Formula, Symmetry, System, Theory, Remark, Substitution energy [eV]
AlIn3Cd2O8, "R-3m, #166", "germanium atom occupying an indium lattice site, on 1 of 6 sublattice sites", GGA-PBEsol, -, 0.19
Al9Cu2Ag2Ni2, "P3m1, #156", "iron atom occupying a copper lattice site (site 2 of 2), on 1 of 6 sublattice sites", GGA-PBEsol, -, -0.82
Al2GaIn3As6, "Cm, #8", "tin atom occupying an indium lattice site (site 2 of 3), on 1 of 9 sublattice sites", PET-OMAD-S (machine-learned potential), -, 0.37
WAs2, "C2/m, #12", "hafnium atom occupying a tungsten lattice site, on 1 of 12 sublattice sites", r²SCAN, -, -2.11
PtAg, Pmmn, "Pb substituting for Ag, 1 in 16", HSE, doubtful: it includes the strain energy of another functional's geometry, 0.16
Ti5Si, "Cmmm, #65", "manganese atom occupying a titanium lattice site (site 1 of 3), on 1 of 30 sublattice sites", MS-PBEl, doubtful: it includes the strain energy of another functional's geometry, 0.40
Al2CuPt2FeTi2, "P-4m2, #115", "silver atom occupying a copper lattice site, on 1 of 4 sublattice sites", GGA-PBEsol, -, 0.58
Y4AsP2, "P21/m, #11", "tantalum atom occupying an yttrium lattice site (next to 4 P), on 1 of 16 sublattice sites", PET-MAD-S 1.6 (machine-learned potential), -, 3.00
KClF6, R-3, "Se substituting for Cl, 1 in 4", LDA, doubtful: it includes the strain energy of another functional's geometry, -3.94
Al2Ag2SSe3, "C2, #5", "iodine atom occupying a sulfur lattice site, on 1 of 4 sublattice sites", HSE, doubtful: it includes the strain energy of another functional's geometry, 2.77
M'-TaYO4, -, "cadmium atom occupying an yttrium lattice site, on 1 of 4 sublattice sites", SevenNet-l3i5 (machine-learned potential), -, 7.98
rock-salt ZrN, Fm-3m, "Ce substituting for Zr, 1 in 16", PET-OMat-S (machine-learned potential), -, 0.71
TiSn2O4, "P42/mbc, #135", "scandium atom occupying a tin lattice site, on 1 of 8 sublattice sites", LDA, doubtful: it includes the strain energy of another functional's geometry, -3.20
α-MoB2, P6/mmm, "Li substituting for Mo, 1 in 18", rMS-RPBEl, doubtful: it includes the strain energy of another functional's geometry, -1.07
W2MoAl8, C2/m, "Cd substituting for Al (next to 7 Al and 5 W), 1 in 24", r²SCAN, -, 1.98
LiNbO3-type TiMgO3, -, "hydrogen atom occupying an oxygen lattice site, on 1 of 24 sublattice sites", optB88-vdW, doubtful: it includes the strain energy of another functional's geometry, 5.47
In7Pd3, "Im-3m, #229", "hafnium atom occupying an indium lattice site (7-fold site), on 1 of 28 sublattice sites", r²SCAN, -, 0.58
CuBC4N4, "P-43m, #215", "tungsten atom occupying a copper lattice site, on 1 of 4 sublattice sites", r²SCAN+rVV10, -, 3.52
Cu3Au-type Cu3Pd, -, "ruthenium atom occupying a palladium lattice site, on 1 of 8 sublattice sites", r²SCAN, -, 1.78
1T-PtSe2, -, "beryllium atom occupying a platinum lattice site, on 1 of 9 sublattice sites", SevenNet-0 (machine-learned potential), doubtful: it includes the strain energy of another functional's geometry, 0.09
Cs3RbCu2P2, Pm, "As substituting for P (10-fold site), 1 in 8", SevenNet-0 (machine-learned potential), doubtful: it relaxed to a cell whose proportions differ from the given one's by over 8%, -0.14
SnTi3C, "C2/m, #12", "vanadium atom occupying a titanium lattice site (site 2 of 2), on 1 of 18 sublattice sites", GGA-PBEsol, -, 0.75
L12 Pt3Cr, "Pm-3m, #221", "antimony atom occupying a chromium lattice site, on 1 of 8 sublattice sites", r²SCAN+rVV10, doubtful, 0.63
ZnCu3, "I4/mmm, #139", "gallium atom occupying a zinc lattice site, on 1 of 9 sublattice sites", r²SCAN+D3(BJ)-ATM, -, -0.12
Pd3Se2, "Cmcm, #63", "chlorine atom occupying a selenium lattice site (8-fold site), on 1 of 12 sublattice sites", optB86b-vdW, doubtful: it includes the strain energy of another functional's geometry, 0.22
Mg6SrGe2, "P4/mmm, #123", "arsenic atom occupying a germanium lattice site, on 1 of 8 sublattice sites", rVV10, doubtful: it includes the strain energy of another functional's geometry, -0.60
HfMoN2, P312, "Bi substituting for Mo (site 3 of 3), 1 in 9", GGA-PBEsol, -, 5.29
gamma-Nb5Si3, -, "indium atom occupying a silicon lattice site, on 1 of 12 sublattice sites", r²SCAN, -, 2.21
cubic inverse perovskite Ca3GeO, -, "phosphorus atom occupying an oxygen lattice site, on 1 of 8 sublattice sites", SevenNet-l3i5+D3(BJ) (machine-learned potential), -, 6.16
AlB2-type NbB2, "P6/mmm, #191", "rhenium atom occupying a niobium lattice site, on 1 of 8 sublattice sites", MS0, doubtful: it includes the strain energy of another functional's geometry, 3.00
Ca2Cu4GeAs3, C222, "P substituting for As (4-fold site), 1 in 9", GGA-PBEsol, -, -0.10
tungstenite (WS2), "P63/mmc, #194", "germanium atom occupying a sulfur lattice site, on 1 of 16 sublattice sites", rVV10, -, 3.46